Q: What does r2SCAN+rVV10 give for CdGeTe2 in P3m1?
A: The bulk modulus is 41 GPa.

Task: estimate the r2SCAN+rVV10 result for GeSbTe in P3m1, #156.
Answer: bulk modulus 34 GPa

Task: estimate the r2SCAN+rVV10 result for SnTe in P63mc, #186.
Answer: bulk modulus 30 GPa
In the lab, SnTe (NaCl type, Fm-3m) shows a bulk modulus of 42 GPa (mean cation polyhedral modulus, equals crystal's by symmetry).

Q: What does r2SCAN give for Ta2WCN2 in Amm2, #38?
A: The bulk modulus is 328 GPa.

Q: What does r2SCAN give for Cu2PtSc3O6 in P-3m1, #164?
A: The bulk modulus is 157 GPa.

Task: estimate the r2SCAN result for K3As7 in Cmc21, #36.
Answer: bulk modulus 13 GPa

Task: estimate the r2SCAN result for ZnIn5Sn2O12 in I212121, #24.
Answer: bulk modulus 161 GPa

Task: estimate the r2SCAN+rVV10 result for Li3Ti3Ta2Co5Ge5 in C2, #5.
Answer: bulk modulus 173 GPa